DFT results

| Crystal | Case | Theory | Remark | Result |
|---|---|---|---|---|
| reaction AlH3(N(CH3)3)* → AlH2(N(CH3)3)* + H* on Al-terminated Al3Ti(110) precovered with 17.9 Ti per nm² | slab cell with a surface area of 1.4 nm² | harmonic transition-state theory on rev-vdW-DF2 | this method missed its lab check on clean surfaces' barriers; the program warned about an electronic state; an adsorbed state may be short-lived; it may split as it lands; the surface itself rearranges; may be too fast, as any rise to the separated fragments isn't counted | decadic logarithm of the forward rate coefficient in s⁻¹ at 200 °C 12.8; decadic logarithm of the forward rate coefficient in s⁻¹ at 300 °C 12.9; decadic logarithm of the forward rate coefficient in s⁻¹ at 400 °C 12.9 |
| elementary step cyclo[CH(CH3)CH2N(CH3)2SiO]* → SiOCH(CH2N(CH3)2)(CH3)* on the Ni(111) surface | - | harmonic transition-state theory on optB88-vdW//rev-vdW-DF2 | the same calculation in rev-vdW-DF2 missed its lab check on barriers; the surface itself rearranges; further bonds break past the saddle | decadic logarithm of the forward rate coefficient in s⁻¹ at 200 °C -12.6; decadic logarithm of the forward rate coefficient in s⁻¹ at 300 °C -8.2; decadic logarithm of the forward rate coefficient in s⁻¹ at 400 °C -5.1; log10 kb(300 °C) in s⁻¹, backward reaction -5.9 |
| CHCCHCH(O)CC(a) → CHCCHCHO(a) + C2(a) on the rhodium (100) surface | - | harmonic transition-state theory on rev-vdW-DF2 | this method missed its lab check on barriers; the saddle has no imaginary mode on a rigid slab | decadic logarithm of the forward rate coefficient in s⁻¹ at 200 °C 4.0; decadic logarithm of the forward rate coefficient in s⁻¹ at 300 °C 5.8; decadic logarithm of the forward rate coefficient in s⁻¹ at 400 °C 7.0; 300 °C reverse rate constant per site at unit coverages, log10(k/s⁻¹) 5.3 |
| the reaction MoO2F2* + Al* → MoO2F* + AlF* on Mo(110) precovered with 14.3 Al per nm² | 1.12 nm² cell | harmonic transition-state theory on r2SCAN+rVV10//rev-vdW-DF2 | the same calculation in rev-vdW-DF2 missed its lab check on clean surfaces' barriers; an adsorbed state may be short-lived; it may split as it lands; the path may rise further; only an estimate, as no saddle converged; may be too fast, as any rise to the separated fragments isn't counted; further bonds break past the saddle | lg(kf/s⁻¹) at 200 °C, site-normalised, unit coverages 1.6; lg(kf/s⁻¹) at 300 °C, site-normalised, unit coverages 3.7; lg(kf/s⁻¹) at 400 °C, site-normalised, unit coverages 5.2 |
| reaction Ir(CH2CHCH2)(CH2CCH2)* → Ir(CH2CHCH2)* + CH2CCH2* on Si-terminated IrSi(011) (axes b < a < c) precovered with 15.3 Si per nm² | slab cell with a surface area of 1.57 nm² | harmonic transition-state theory on optB88-vdW//rev-vdW-DF2 | the same calculation in rev-vdW-DF2 missed its lab check on clean surfaces' barriers; the surface itself rearranges; the saddle has no imaginary mode on a rigid slab; the layer is metastable; the saddle is mainly another motion than the bond's breaking | decadic logarithm of the forward rate coefficient in s⁻¹ at 200 °C 1.6; decadic logarithm of the forward rate coefficient in s⁻¹ at 300 °C 3.6; decadic logarithm of the forward rate coefficient in s⁻¹ at 400 °C 5.0 |
| the reaction Ti(CH3)Cl3* + H* → Ti(CH3)Cl2* + HCl* on N/Ti-terminated TiN(100) | - | harmonic transition-state theory on r2SCAN+rVV10//rev-vdW-DF2 | the same calculation in rev-vdW-DF2 missed its lab check on barriers; freeing the products takes more than this barrier; the path's real top is probably higher; only an estimate, as no saddle converged; a reactant or product has no intact minimum | lg(kf/s⁻¹) at 200 °C, site-normalised, unit coverages -11.1; lg(kf/s⁻¹) at 300 °C, site-normalised, unit coverages -6.4; lg(kf/s⁻¹) at 400 °C, site-normalised, unit coverages -3.1 |
| Zr–CH3C(CH2)CH3 bond cleavage in Zr(CH3C(CH2)CH3)I3* to ZrI3* + CH3C(CH2)CH3* on the Al-terminated (110) surface of D023-ZrAl3 | - | harmonic transition-state theory on optB88-vdW//rev-vdW-DF2 | the same calculation in rev-vdW-DF2 missed its lab check on barriers; only an estimate, as no saddle converged | decadic logarithm of the forward rate coefficient in s⁻¹ at 200 °C 4.4; decadic logarithm of the forward rate coefficient in s⁻¹ at 300 °C 6.2; decadic logarithm of the forward rate coefficient in s⁻¹ at 400 °C 7.5; 300 °C reverse rate constant per site at unit coverages, log10(k/s⁻¹) 7.4 |
| CHCCH* dissociation to CHCC* + H* on the RuAl(110) surface exposing both Al and Ru | - | harmonic transition-state theory on RPBE//rev-vdW-DF2 | - | decadic logarithm of the forward rate coefficient in s⁻¹ at 200 °C 7.4; decadic logarithm of the forward rate coefficient in s⁻¹ at 300 °C 8.5; decadic logarithm of the forward rate coefficient in s⁻¹ at 400 °C 9.3; 300 °C reverse rate constant per site at unit coverages, log10(k/s⁻¹) 5.6 |
| reaction AlH(N(CH3)3)* → Al(N(CH3)3)* + H* on Al/Cu-terminated θ-CuAl2(101) | - | harmonic transition-state theory on RPBE//rev-vdW-DF2 | - | decadic logarithm of the forward rate coefficient in s⁻¹ at 200 °C 10.3; decadic logarithm of the forward rate coefficient in s⁻¹ at 300 °C 10.8; decadic logarithm of the forward rate coefficient in s⁻¹ at 400 °C 11.2; 300 °C reverse rate constant per site at unit coverages, log10(k/s⁻¹) 8.2 |
| the reaction Ru(dmpd)2* + H* → Ru(dmpd)* + Hdmpd* on Ru(0001) | Hdmpd: 2,4-dimethyl-1,3-pentadiene, dmpd: 2,4-dimethylpentadienyl | harmonic transition-state theory on optB88-vdW//rev-vdW-DF2 | the same calculation in rev-vdW-DF2 missed its lab check on barriers; the path may rise further; the barrier may be far too high, as the path may not begin at the reactant's lowest pose; only an estimate, as no saddle converged | lg(kf/s⁻¹) at 200 °C, site-normalised, unit coverages 6.0; lg(kf/s⁻¹) at 300 °C, site-normalised, unit coverages 7.1; lg(kf/s⁻¹) at 400 °C, site-normalised, unit coverages 7.8; 300 °C reverse rate constant per site at unit coverages, log10(k/s⁻¹) -12.8 |
| breakdown of Hf(NH2)(HI)I3 already adsorbed on Hf/N-terminated HfN(100) into Hf(NH2)I3* and HI* | - | harmonic transition-state theory on optB88-vdW//rev-vdW-DF2 | the same calculation in rev-vdW-DF2 missed its lab check on barriers; freeing the products takes more than this barrier; only an estimate, as no saddle converged; a reactant or product has no intact minimum | decadic logarithm of the forward rate coefficient in s⁻¹ at 200 °C 10.8; decadic logarithm of the forward rate coefficient in s⁻¹ at 300 °C 11.1; decadic logarithm of the forward rate coefficient in s⁻¹ at 400 °C 11.2 |
| Mo(OH)Cl4_ads + H_ads → MoCl4_ads + H2O_ads on mixed Mo/Si-terminated tetragonal MoSi2(110) | - | harmonic transition-state theory on optB88-vdW//rev-vdW-DF2 | the same calculation in rev-vdW-DF2 missed its lab check on barriers; the saddle is only one stage's, and another may be higher; DFT didn't follow the whole path | lg(kf/s⁻¹) at 200 °C, site-normalised, unit coverages 0.3; lg(kf/s⁻¹) at 300 °C, site-normalised, unit coverages 2.5; lg(kf/s⁻¹) at 400 °C, site-normalised, unit coverages 4.0; 300 °C reverse rate constant per site at unit coverages, log10(k/s⁻¹) 3.8 |
| loss of one Cl atom from adsorbed SiCl2OH to the surface, forming SiClOH* and Cl*, on Si-terminated Mo5Si3(110) | - | harmonic transition-state theory on optB88-vdW//rev-vdW-DF2 | the same calculation in rev-vdW-DF2 missed its lab check on barriers | decadic logarithm of the forward rate coefficient in s⁻¹ at 200 °C 7.5; decadic logarithm of the forward rate coefficient in s⁻¹ at 300 °C 8.5; decadic logarithm of the forward rate coefficient in s⁻¹ at 400 °C 9.2; 300 °C reverse rate constant per site at unit coverages, log10(k/s⁻¹) 3.8 |
| Ir(CH2CHCH)* → Ir* + CH2CHCH* on the Ir(100) surface | - | harmonic transition-state theory on optB88-vdW//rev-vdW-DF2 | the same calculation in rev-vdW-DF2 missed its lab check on barriers | decadic logarithm of the forward rate coefficient in s⁻¹ at 200 °C 7.6; decadic logarithm of the forward rate coefficient in s⁻¹ at 300 °C 8.5; decadic logarithm of the forward rate coefficient in s⁻¹ at 400 °C 9.2; 300 °C reverse rate constant per site at unit coverages, log10(k/s⁻¹) 7.6 |
| the reaction AlH2(N(CH3)2)* → AlH2* + N(CH3)2* on Al-terminated Ni2Al3(10-11) | - | harmonic transition-state theory on RPBE//rev-vdW-DF2 | only an estimate, as no saddle converged | decadic logarithm of the forward rate coefficient in s⁻¹ at 200 °C 5.9; decadic logarithm of the forward rate coefficient in s⁻¹ at 300 °C 7.1; decadic logarithm of the forward rate coefficient in s⁻¹ at 400 °C 8.0; 300 °C reverse rate constant per site at unit coverages, log10(k/s⁻¹) 7.2; log₁₀ of the surface reaction probability per collision from the gas phase at 300 °C 0.0 |
| reaction Ni(CH3NC(CH3)NCH2)* → Ni* + CH3NC(CH3)NCH2* on Ni/Si-terminated NiSi(010) (axes b < a < c) | - | harmonic transition-state theory on rev-vdW-DF2 | this method missed its lab check on barriers; the barrier may be far too high, as the top wasn't joined to the reactant; no saddle, as the path falls straight to the products | decadic logarithm of the forward rate coefficient in s⁻¹ at 200 °C 7.8; decadic logarithm of the forward rate coefficient in s⁻¹ at 300 °C 8.5; decadic logarithm of the forward rate coefficient in s⁻¹ at 400 °C 9.0; 300 °C reverse rate constant per site at unit coverages, log10(k/s⁻¹) 8.5 |